Al₂Pd in Fm3̄m, (311) face, 5.3 Å film / r²SCAN / density of states within about 0.2 eV of the Fermi level: 0.629 states/eV per atom
Ni3In2Bi2 in C2/m, (001) surface, 5.1 Å film / LDA / surface energy: 0.92 J/m2
FeSb in P6₃/mmc, (112̄0) face, 8.0 Å film / GGA-PBE / density of states within about 0.2 eV of the Fermi level: 1.343 states/eV per atom / spin polarisation near the Fermi level: -62.74 % / largest spin moment on one atom: 2.376 μB
InBi in P4/nmm / GGA-PBEsol / density of states within about 0.4 eV of the Fermi level: 0.342 states/eV per atom
Bi2Pd in I4/mmm, As substituting for Bi, under -1.2% of biaxial strain in the (001) plane, 1 in 18 / r2SCAN+D3(BJ)-ATM / substitution energy: 0.20 eV
MoS₄Zr in P6̄m2, neutral sulfur-on-molybdenum antisite (SMo), 54-atom cell / r²SCAN / density of states within about 0.4 eV of the Fermi level: 0.261 states/eV per atom
alpha-cristobalite GeO2 in P41212, (001) surface, 9.0 Å film / GGA-PBE (remark: doubtful: it includes the strain energy of another functional's geometry) / surface energy: 1.46 J/m2
GaGeIn₃Te₅ in C2, arsenic at the tellurium position (AsTe) (site 5 of 5), 1 in 15 / GGA-PBEsol / substitution energy: 0.43 eV